{"compound": "In8N3As5", "space_group": "Pmm2, #25", "system": "selenium at the arsenic position (site 1 of 3), 1 in every 10 substituted", "method": "r²SCAN", "unit-cell parameter a [Å]": 4.019, "cell parameter along the b axis [Å]": 16.34, "unit-cell edge length c [Å]": 5.615, "avg. dopant–NN distance (4 neighbors) [Å]": 2.788, "relative change in volume per atom [%]": 0.645}
{"compound": "TiCoGe", "system": "(10-10) slab, approximately 10 Å thick, indexed in the unit cell of the ordered structure", "method": "HSE06", "work function [eV]": 4.7}
{"compound": "InAl3PAs3", "space_group": "R3m, #160", "system": "cadmium at the indium position, 1 in every 4 substituted", "method": "r²SCAN", "unit-cell parameter a [Å]": 4.044, "unit-cell edge length c [Å]": 39.88, "avg. dopant–NN distance (4 neighbors) [Å]": 2.549, "relative change in volume per atom [%]": -0.172}
{"compound": "HfZrBi(110) slab", "space_group": "I4mm, #107", "system": "10.6 Å thick layer", "method": "HSEsol+SOC", "remark": "doubtful: it includes the strain energy of another functional's geometry", "surface formation energy [J/m²]": 1.5}
{"compound": "rock-salt InAs", "space_group": "Fm-3m", "system": "Se substituting for As, 1 in 16", "method": "HSE06", "substitution energy [eV]": -1.3}
{"compound": "FePt4Pd4", "space_group": "I4/mmm, #139", "method": "PBEsol", "net spin moment [μ_B/atom]": 0.6}
{"compound": "Al4NPAs2", "space_group": "I-42m, #121", "method": "WC", "remark": "doubtful", "m_h* (harmonic average over directions) [m₀]": 0.353}
{"compound": "Tl8Al", "space_group": "C2/m, #12", "method": "PET-MAD-S 1.6 (machine-learned potential)", "remark": "doubtful: it relaxed to a cell whose proportions differ from the given one's by over 8%", "volume [Å3/atom]": 29}